Simulation summary

[r²SCAN+rVV10] a free-standing (110) film of 4 cation layers cut from rutile (P42/mnm) TiO2, 2×1 cell, with 1 NH3 taken up on each face per 38 Å² cell (remark: not checked against measurements; sensitive to the arrangement of H): vacuum-level difference ΔE_vac between the two sides (absolute value) = 0.00 eV, IE shift vs. bare film (from bulk E_v, avg. of both faces) = -1.88 eV
[r²SCAN+rVV10] clean TiN(100), MoO2Cl2 adsorbed on a full inhibitor layer of acetylacetone (enol) (bound by Hacac → C5H7O2* + ½ H2; 3.4 per nm²), 1.78 nm² cell (remark: the adsorbed precursor is ionized, so this holds only at about one per cell): closest approach of the molecule's O to any inhibitor H atom = 2.27 angstrom, height of the precursor Mo atom above the topmost heavy atom of the undisturbed layer = 2.8 angstrom, q_Bader of the adsorbed molecule = -0.67 e
[PBE0-D3(BJ)//ωB97X-D3(BJ)] gas-phase ion-pair dissociation e⁻ + YCl3(NH3) → YCl2(NH3)⁺ + Cl⁻ + e⁻ (remark: not checked against measurements): 0 K thermochemical threshold energy = 7.67 eV
[HSE06 ΔSCF on r²SCAN geometries] non-crystalline InGaZnO4, O atom (neighbours Zn at 2.00 Å (which has 4 O), In at 2.10 Å (5 O), Ga at 2.16 Å (5 O), In at 2.19 Å (5 O); 2.13 Å from the defect) at an O vacancy holding one H (charge +1; as H on metal; the missing O was bonded to 1 In, 2 Ga and 1 Zn; nearest metals Ga at 1.8 Å, Zn at 2.1 Å, In at 2.3 Å, Ga at 2.3 Å and Ga at 3.4 Å) (remark: not checked against measurements; a learned potential made the glass; without the cell's charged background, about 0.2 eV higher per unit of positive charge): ΔBE(O 1s) relative to the O mean in the defect-free film = 0.59 eV
[HSE06 on r²SCAN geometries] amorphous In-Ga-O with In:Ga = 3:1, O atom (bonded to 2 In and 1 Ga at 1.82 to 2.13 Å), defect-free, quenched sample 3 (remark: such values missed their lab check; a learned potential made the glass): oxygen-17 quadrupolar coupling C_Q = -3.36 MHz
[ωB97X-D3(BJ)] product complex for the gas-phase ligand-exchange reaction NbBr5 + Al(C2H5)3 → Nb(C2H5)Br4 + Al(C2H5)2Br, singlet: Nb–Br separation for the bond that undergoes scission in the reaction = 2.74 angstrom, Mayer bond order for the niobium–bromine bond that undergoes cleavage in the reaction = 0.63, Al–C separation for the bond that undergoes scission in the reaction = 3.67 angstrom, Mayer bond order for the aluminum–carbon bond that undergoes cleavage in the reaction = 0.00, r_Nb–C (bond formed during the reaction) = 2.14 angstrom, Mayer bond order (MBO) of the Nb–C bond created during the reaction = 1.13
[transition-state theory with Eckart tunneling on ωB97M-V//ωB97X-D3(BJ)] the gas-phase protolysis SiH2Cl2 + CH3OH → SiH2ClOCH3 + HCl (remark: this method missed its lab check on rates; part of the path wasn't followed, so the barrier may be higher): log10 k_HPL at 100 °C (k in cm³/molecule/s) = -19.7, log10 k_HPL at 200 °C (k in cm³/molecule/s) = -18.5, log10 k_HPL at 300 °C (k in cm³/molecule/s) = -17.7, log10 k_HPL at 400 °C (k in cm³/molecule/s) = -17.2
[r²SCAN+rVV10//rev-vdW-DF2] CH3CO* dissociation to CH2CO* + H* at the (111) surface of iridium (remark: the same calculation in rev-vdW-DF2 missed its lab check): barrier height from the adsorbed reactant to the transition state = 0.88 eV
[LDA] anatase TiO2 supercell of 16 formula units with 1 O replaced by N and 1 H added interstitially, lowest arrangement found, stress-free, space group Pm, the ideal anatase cell's axes a ≤ b (remark: the same calculation in PBEsol on the r2SCAN+rVV10 structure missed its lab check): clamped-ion permittivity ε_∞,a = 6.95, high-frequency relative permittivity ε_∞ in the b direction = 7.04, cc component of the high-frequency dielectric tensor ε_∞ = 6.32
[ωB97M-V//r²SCAN+rVV10] OH-terminated amorphous SiO2 (4.1 OH nm⁻²), reaction O-H* + Ti(NMe2)4 → O-Ti(NMe2)3* + HNMe2 (Ti(NMe2)4 = tetrakis(dimethylamido)titanium) at a full inhibitor layer of bis(dimethylamino)dimethylsilane (bound by SiMe2(NMe2)2 + H* → SiC4H12N* + C2H7N; 2.1 per nm²), less one molecule per cell,, 1.45 nm² cell (remark: not checked against measurements; one patch of a glass that a learned potential made; the reference layer relaxed to a lower form; the slab has a lower form): E_TS relative to the separated reactants = -0.74 eV, activation energy from the adsorbed state = 0.11 eV, E_TS(inhibited) − E_TS(uninhibited), each at its best site = 0.60 eV, ΔE_rxn (separated reactants → adsorbed products) = -1.70 eV, reaction energy from the separated reactants to the separated products = -1.37 eV
[HSE06 (relaxed in HSE06)] interstitial F in amorphous Ga2O3, at a site where it rests at charge -1 as a fluoride ion, with F bonded to Ga at 2.03 Å, Ga at 2.06 Å, Ga at 2.29 Å, Fermi level at the conduction band minimum, against ½F2 (remark: a learned potential made the glass; not checked against measurements; one site in one model): energy of formation for charge state -1 = -3.75 eV
[LAK + Boltzmann transport with a constant mean free path] B2 RuSc, r2SCAN structure (remark: the same calculation in r2SCAN missed its lab check): apparent carrier density 1/(e·abs(⟨R_H⟩)) at 295 K = 7.07 ×10²² cm⁻³, Hall mobility μ_H at 295 K per nanometer of mean free path = 1.31 cm²/Vs
[r²SCAN-D4//ωB97X-D3(BJ)] gas-phase dissociation Ru(allyl)(cod) → Ru(cod) + allyl, cod: 1,5-cyclooctadiene (remark: not checked against measurements): 0 K bond dissociation energy = 2.74 eV
[rev-vdW-DF2] hydroxylated m-HfO2(001) with 7.6 bridging OH/nm², band of the O-H stretch of OH bonded to three Hf (one mode per cell) at the reacting site after the step O-H* + HfCl4 → O-HfCl3* + HCl, 1.1 nm² cell (remark: the product may have lower forms): average interatomic distance in the bonds that stretch = 0.977 angstrom
[collision-limit rate theory on CCSD(T)//ωB97X-D3(BJ)] gas-phase reaction InF3 + N2H4 → In(NH2NH)F2 + HF (remark: the same calculation in ωB97M-V missed its lab check on rates; no saddle was found, and the real rate may be far lower; the pair may be trapped as a complex): log10 rate constant (upper bound, cm3 molecule-1 s-1, 100 °C, high-P limit) = -12.7, log10 rate constant (upper bound, cm3 molecule-1 s-1, 200 °C, high-P limit) = -11.9, log10 rate constant (upper bound, cm3 molecule-1 s-1, 300 °C, high-P limit) = -11.4, log10 rate constant (upper bound, cm3 molecule-1 s-1, 400 °C, high-P limit) = -11.0
[LAK + Boltzmann transport with a constant mean free path] PbSr in Cmcm, r2SCAN structure, axes c < a < b (remark: the same calculation in r2SCAN missed its lab check; so anisotropic that a polycrystal's value can lie far from the mean): apparent carrier density 1/(e·abs(⟨R_H⟩)) at 295 K = 0.657 ×10²² cm⁻³, Hall mobility μ_H at 295 K per nanometer of mean free path = 2.65 cm²/Vs
[r2SCAN] Ga vacancy near the interface of Al2O3 on GaN(0001), 3.4 Å into the GaN from interface 1, the Ga face, (0001), of GaN against Al2O3, at a site bonded to 4 N (remark: one site in one model; the defect moves or rebonds away from this site; includes a wider rearrangement of the stack; not converged with the cell's size; the same calculation in HSE06 missed its lab check): defect effective U parameter centered on charge state +3 = 1.00 eV, defect effective U parameter centered on charge state +2 = 1.58 eV, defect effective U parameter centered on charge state +1 = -2.13 eV
[r2SCAN] wurtzite AlN with Hf on 4.17% of the cation sites and C on 4.17% of the anion sites, stress-free, one quasi-random Al46Hf2C2N46 cell (remark: not checked against measurements): cell parameter a = 3.143 angstrom, c lattice parameter = 4.967 angstrom
[r²SCAN + T-matrix and Boltzmann transport] diamond cubic elemental silicon in Fd-3m, interstitial Au atom, charge +1, no free-carrier scattering (remark: this method missed its lab check on dopants that give free carriers; rough, as an atom is too loosely held to be harmonic): κ_ph (T = 300 K, n_def = 1 × 10¹⁷ cm⁻³) = 163 W/m·K, κ_L at 300 K with 1 × 10¹⁸ defects/cm³ = 152 W/m·K, κ_lat(300 K) at a defect concentration of 1×10¹⁹ cm⁻³ = 113 W/m·K, lattice thermal conductivity at 300 K for a defect concentration of 1 × 10²⁰ cm⁻³ = 45.1 W/m·K
[rev-vdW-DF2] CHC(CF2)O* dissociation to CHC(CF)O* + F* at the (111) surface of copper: d_TS(C-F), breaking bond = 2.17 angstrom, rigid-slab imaginary frequency at the first-order saddle point, given as a positive number = 174 cm^-1, q_Bader(ads) at the TS = -1.22 e, ZPVE correction to the forward barrier height = -0.08 eV
[HSE06] wurtzite AlN with Be on 2.08% of the cation sites and O on 2.08% of the anion sites, stress-free, one quasi-random Al47BeN47O cell (remark: not checked against measurements): cell parameter a = 3.102 angstrom, c lattice parameter = 4.957 angstrom
[HSE06] germanium atom replacing gallium in a free-standing GaS monolayer (remark: such sites, shapes and spins missed their lab check): N_↑ − N_↓ (q = -1) = 0.0 μ_B, shortest Ge–S interatomic distance at charge -1 = 2.35 angstrom, Bader net charge on germanium in charge state -1 = 0.39 e
[r²SCAN-D4/SMD//B3LYP-D4 with 12 explicit outer waters] the aqueous equilibrium [Ag(H2O)4]⁺ ⇌ [Ag(OH)(H2O)] + 2 H2O + H⁺ (remark: the same calculation in ωB97M-V/SMD missed its lab check; the method's mean absolute error on like measurements is 2.6 log units): pK_a at 25 °C = 9.1
[ωB97M(2)//PBE0-D3(BJ)] gas-phase reaction Ti(vinyl)(NMe2)3 → TiH(NMe2)3 + C2H2 (remark: not checked against measurements): one-step activation enthalpy at 298 K = 198.0 kJ/mol
[HSE06 on r²SCAN geometries] an extra Ge atom in hydrogenated amorphous silicon nitride (SiN:H) with 20% H, Fermi level at mid-gap (remark: not checked against measurements; the glass is a bond-switching model; no lower charge was tried; the guest binds to a flaw of the glass in some cells): q of the most stable charge state = 0.00 e
[rev-vdW-DF2] Si in place of one Rh atom 0.5 Å below the Si-terminated MnP-type RhSi(011) surface, axes b < a < c, Si relaxes off the site (remark: this method missed its lab check on pure metals; reference state: a whole plane shifted sideways, so it may depend on the slab's size): energy of segregation from the corresponding site 3.3 Å deep to this site (negative if favorable) = -0.58 eV
[r²SCAN+rVV10] fluorinated α-Al2O3(0001), with 10.2 F per nm², ligand transfer F* + SiHCl(CH3)2 → Cl* + SiHF(CH3)2, which hands Cl to a top Al atom (originally bonded to 2 O and 2 F), 1.37 nm² cell (remark: not checked against measurements; the starting site has a lower form): adsorption energy of the unreacted molecule (negative = exothermic) = -0.75 eV, reaction energy from the separated reactants to the separated products = -0.19 eV, energy change from the separated reactants to the products as adsorbed, desorption not included = -0.84 eV, desorption energy of the volatile product = 0.65 eV
[HSE06] wurtzite zinc monoxide in P6_3mc, Ni at the Zn position, in its lowest form at each charge (remark: a doubtful electronic state; not checked against measurements): hydrostatic strain-induced shift in formation energy for charge state q = 0 at ΔV/V = -1.5% = -3 meV, hydrostatic strain-induced shift in formation energy for charge state q = 0 at ΔV/V = +1.5% = 2 meV, change in defect formation energy at +2% biaxial strain in the (001) plane for charge state 0 = -32 meV, ΔE_form (-1% strain, uniaxial stress ∥ [100], q = 0, most stable orientation) = -7 meV, ΔE_form (+1% strain, uniaxial stress ∥ [100], q = 0, most stable orientation) = -17 meV
[r²SCAN-D4//ωB97X-D3(BJ)] reactant complex of the gas-phase abstraction Pt(MeCp)(CH3)3 + OH → Pt(MeCp)(CH2)(CH3)2 + H2O, doublet (remark: not checked against measurements): enthalpy minus the summed enthalpies of the isolated reactants, all at 298 K = -25.5 kJ/mol
[optB88-vdW//rev-vdW-DF2] elementary step H2O* + Br* → HBr* + OH* on W(110) (remark: the same calculation in rev-vdW-DF2 missed its lab check): E_a relative to separately adsorbed reactants = 1.21 eV
[PBEsol + Boltzmann transport with a constant mean free path] Pd2LaSi2 in I4/mmm, r2SCAN structure (remark: the same calculation in r2SCAN missed its lab check): apparent carrier density 1/(e·abs(⟨R_H⟩)) at 295 K = 9.31 ×10²² cm⁻³, Hall mobility μ_H at 295 K per nanometer of mean free path = 0.554 cm²/Vs
[r²SCAN+rVV10 with HSE06 band edges + a hydrogenic model with r²SCAN's band mass] zinc-blende gallium(III) antimonide in F-43m, interstitial Mg atom (remark: an unsure finite-size correction; a lower state may be missing; spin-orbit coupling matters here, and is left out): double donor level (2+/1+) above E_v = 0.87 eV, double donor level (2+/1+) below E_c = 0.01 eV, donor level (1+/0) above E_v = 0.88 eV, donor level (1+/0) below E_c = 0.00 eV